With PET-OMat-S (machine-learned potential), we obtain for Ni<sub>4</sub>CoNb (space group F-43m, No. 216) an atomic volume of 12.0 Å³/atom. With rMS-RPBEl, we obtain for BaSrCaIn2Sb4 (space group P21/m) (2 + 2 superlattice) a D(E) averaged from about 0.4 eV below to about 0.4 eV above E<sub>F</sub> of 0.217 states/eV per atom. Calculations on ZnNb<sub>3</sub> (space group Pm-3n, No. 223) with DFT (r2SCAN) yield a D(E) averaged from about 0.4 eV below to about 0.4 eV above E<sub>F</sub> of 1.205 states/eV per atom. With SCAN, we obtain for ZnRu<sub>2</sub>Y<sub>3</sub> (space group P4/mmm, No. 123) (remark: doubtful: the average over energy may be far from the value at the Fermi level itself, and can even change the other way) a D(E) averaged from about 0.4 eV below to about 0.4 eV above E<sub>F</sub> of 0.600 states/eV per atom. Calculations on AgCuC<sub>4</sub>N<sub>6</sub> (space group C2/m, No. 12) (superlattice with 1/1 periodicity) with r2SCAN+D3(BJ) (remark: doubtful) yield a hole effective mass (harmonic mean over directions) of 6.017 mₑ. Calculations on Rb<sub>2</sub>Pb<sub>2</sub>AsBi (space group P3m1, No. 156) with LAK yield a hole effective mass (harmonic mean over directions) of 0.490 mₑ and a 50th-percentile optical transition energy of 2.325 eV. Calculations on TiZrSc<sub>4</sub>O<sub>2</sub> (space group P-3m1, No. 164) (superlattice with 2/2 periodicity) with AM05+U yield a D(E) averaged from about 0.4 eV below to about 0.4 eV above E<sub>F</sub> of 0.890 states/eV per atom. Calculations on Sr<sub>2</sub>SiGeO<sub>6</sub> (space group P4/mmm, No. 123) (superlattice with 1/1 periodicity) with DFT-PBEsol yield a polycrystalline transverse sound velocity of 4.883 km/s and a Debye temperature from elastic constants of 736.4 K. Calculations on MnV<sub>2</sub>Zr (space group P4/mmm, No. 123) with MACE-MPA-0 (machine-learned potential) yield a compression modulus of 164 GPa. Calculations on LaCl<sub>2</sub>I (space group P2<sub>1</sub>/m, No. 11) with SCAN+rVV10 (remark: doubtful) yield a hole effective mass (harmonic mean over directions) of 1.684 mₑ. With HSEsol, we obtain for PtIrSi<sub>2</sub> (space group Pmc2<sub>1</sub>, No. 26) (superlattice with 3/3 periodicity) a D(E) averaged from about 0.4 eV below to about 0.4 eV above E<sub>F</sub> of 0.159 states/eV per atom. Calculations on Al<sub>2</sub>PSb (space group R-3m, No. 166) with DFT (r2SCAN) yield a length of lattice vector a of 3.706 Å, a lattice parameter c of 19.72 Å, a ρ of 4.389 g/cm^3, an average nearest-neighbor distance of 2.625 Å and an average distance d<sub>avg</sub> from Sb to the 6 nearest atoms of 2.869 Å.